Calculated properties

- an O vacancy with added N near the interface of amorphous HfO2 on monolayer WS2, 1.1 Å into the amorphous HfO2 from interface 1: HISS (remark: one site in one model; a metastable level in HSE06; the defect moves or rebonds away from this site; the same calculation in HSE06 missed its lab check) (+3/+2) charge transition level above the VBM of monolayer WS$_2$ 0.41 eV, (+2/+1) charge transition level above the VBM of monolayer WS$_2$ 0.35 eV